Crystal  Space group  Method  Heat of formation [eV/atom]
Pb₄S₅Zn  R3̄m, #166  HSE  -0.52
CMgTi₃  Pm3̄m, #221  WC  -0.37